Simulation summary

According to a dielectric-dependent hybrid + spin-orbit coupling, the β-Ga2O3–β-Al0.75In0.5Ga0.75O3 heterointerface on a (010) β-Al0.75In0.5Ga0.75O3 substrate has a CBM of the second layer relative to the first layer of 0.065 eV, a computed bandgap of the first layer of 4.866 eV and a computed bandgap of the second layer of 4.952 eV.
According to r²SCAN+rVV10 with HSE06 band edges, a Ta (100) [Im-3m]/LuTaO4 (11-1) [P2/c] stack (remark: this method failed a lab check: a barrier's change between two metals on one substrate) has a barrier height ΦBn of 1.28 eV and a barrier height ΦBp of 4.43 eV.
According to r2SCAN meta-GGA, the LaSi2/In2AsP (110) contact has an interface energy per unit area of -0.30 J/m².
According to r²SCAN+rVV10, Au(111) on BaF2(110) (fluorite structure) has an interlayer distance at the interface of 2.98 Å.
At the r²SCAN+rVV10 with HSE06 band edges level, the Na2S (110) [Fm-3m]/LaAlO3 (110) [Pm-3m] heterojunction shows a VBM of the film relative to the substrate of 1.35 eV and a CBM of the film relative to the substrate of 0.06 eV.
At the r²SCAN+rVV10 level, Ti5Si3 (0001) [P6_3/mcm] on GaSe (0001) [P6_3/mmc] (remark: this method failed a lab check: work of separation) shows an ideal work of separation (W_sep) of 1.69 J/m².
At the r2SCAN meta-GGA level, largely disordered CrSr on amorphous ZrO2 with 2 O/nm² between them (remark: a learned potential made the glass; this method failed its lab check) shows an effective work function of 3.371 eV.
According to r2SCAN meta-GGA, RhIn on c-BN(001) has an interface energy per unit area of 4.90 J/m².
According to HSE06 hybrid DFT, the BAs (110) [F-43m]/BeS (110) [F-43m] heterojunction (remark: this method missed its lab check) has a CBM of the film relative to the substrate of 0.16 eV.
At the r²SCAN+rVV10 with HSE06 band edges level, the InGaP2 (112) [P-4m2] [zincblende (110)]/Si3Ge (112) [P-4m2] [diamond structure (110)] heterojunction (remark: not checked against measurements) shows a VBM of the film relative to the substrate of -0.47 eV and a CBM of the film relative to the substrate of 0.49 eV.
According to r²SCAN with HSE06 band edges, the ErSi/CdTe (001) contact (remark: this method failed a lab check: a barrier's change between two contacts on one III–V crystal; this method failed a lab check: a barrier's change between two nitrides or other such compounds on Si or Ge; 4f levels left out) has a barrier height ΦBn of 0.17 eV and a barrier height ΦBp of 1.07 eV.
At the r2SCAN meta-GGA level, the Ti3Au/diamond (100) contact shows an interface energy per unit area of 2.71 J/m².
At the r²SCAN+rVV10 with HSE06 band edges level, a FeAl3Si2 (100) [Pbcn]/TiS2 (0001) [P-3m1] stack (remark: this method failed a lab check: a barrier's change between two metals on one substrate) shows a barrier height ΦBn of 0.23 eV and a barrier height ΦBp of 0.39 eV.
At the r2SCAN meta-GGA level, the TaSi2/Si (110) contact, with Pt segregation shows an interface energy per unit area of 1.10 J/m².
According to r²SCAN+rVV10 with HSE06 band edges, a ZrB12 (110) [Fm-3m]/LaAlO3 (11-20) [R-3c] stack (remark: this method failed a lab check: a barrier's change between two metals on one substrate) has a barrier height ΦBn of 1.32 eV and a barrier height ΦBp of 3.93 eV.
At the r²SCAN+rVV10 with HSE06 band edges level, P21/c Pd7Se2(100) on R-3m CsICl2(01-12) (remark: this method failed a lab check: a barrier's change between two metals on one substrate) shows a barrier height ΦBn of 2.58 eV and a barrier height ΦBp of 0.63 eV.